Computed values

nickel(III) phosphate (C2/c, no. 15), double counting: following, kelvin: 600 by PBEsol+DMFT at 600 K, paramagnetic -> paramagnetic bandgap Eg calculated with DMFT 0.3 eV, max. long-lived local moment mz (DMFT, PM phase) 1.0 μB, largest equal-time local moment ⟨m_z²⟩^(1/2) from dynamical mean-field theory (DMFT) 1.33 μB
Co7Ga (P-6m2, no. 187) by r²SCAN -> crystallographic density Dx 9.08 g/cm3, ΔE vs. competing phases 54 meV/atom, cohesive energy 4.48 eV/atom, D(EF) 0.76 per eV per atom